Calculations on Cu3GeO4 [R3m] with r2SCAN yield a density of 5.82 g/cm³, an energy above competing phases of 108 meV/atom, a cohesive energy of 4.33 eV/atom and a states at Fermi level of 0.24 per eV per atom.
Calculations on ordered Mg0.75Zn0.25S [P3m1] (temperature: 300, grain: 20) with r2SCAN yield a lattice thermal conductivity in its best direction at 300 K by the Boltzmann equation in r2SCAN of 18.68 W/(m K), a mean lattice thermal conductivity with one isotope of each element at 300 K by the Boltzmann equation in r2SCAN of 16.90 W/(m K), a share of the heat-carrying phonons' scattering that is by four-phonon collisions at 300 K by the Boltzmann equation in r2SCAN of 10.1 %, a free path beyond which half of the heat is carried at 300 K by the Boltzmann equation in r2SCAN of 59.5 nm, a lattice thermal conductivity along a at 300 K by the Boltzmann equation in r2SCAN of 18.68 W/(m K) and a lattice thermal conductivity along b at 300 K by the Boltzmann equation in r2SCAN of 18.68 W/(m K).
With Slack's formula on r2SCAN's elastic constants, we obtain for Be11S12Zn2 [C2] a lattice thermal conductivity at 300 K by Slack's formula of 6.9 W/(m K).
With r2SCAN linear response, we obtain for Co7Fe8Ni [Pm-3m] (transition: Curie) a mean-field Curie temperature by linear response of 2953 K, a Curie-Weiss temperature by linear response of 2458 K and a magnon bandwidth by linear response of 1400 meV.
With Boltzmann equation in r2SCAN+U, we obtain for Ca3Cu2O5 [Immm] a share of the lattice thermal conductivity that is tunnelling between modes at 300 K by the Boltzmann equation in r2SCAN+U of 8.01 % and a mean width of the phonons, as a share of their frequency, in r2SCAN+U at 300 K of 2.6 %.
Calculations on AlAs2O6V [R3] with HSE06 yield a calculated least direct gap of 3.17 eV.
Calculations on B2C2Li [P-3m1] with r2SCAN yield a logarithmic mean energy of the phonons that couple in r2SCAN of 50.5 meV, a London penetration depth without defects in r2SCAN of 49 nm, a coherence length without defects in r2SCAN of 9 nm, a spread of the superconducting gap over the Fermi surface in r2SCAN of 154 % and a product of λ and the phonons' mean square energy in r2SCAN of 5509 meV².
With r2SCAN+U, we obtain for O4SiW [I4_1/amd] a volume of 10.6 Å³ per atom.
With r2SCAN+U, with independent particles, we obtain for FePt12O16 [Fm-3] a film's extinction coefficient k at 365 nm of 1.56 and a film's refractive index n at 365 nm of 2.37.
With r2SCAN, we obtain for Al2N4NaTa [R-3m] a bulk modulus of 161 GPa.
Calculations on O6Se2Zr [R-3] with a fit to the RPA's screening (on r2SCAN's bands) yield an inverse range of the screening of 1.30 Å⁻¹.
With HSE06, we obtain for Cu2MgGeO4 [C2/m] a calculated band gap of 2.17 eV.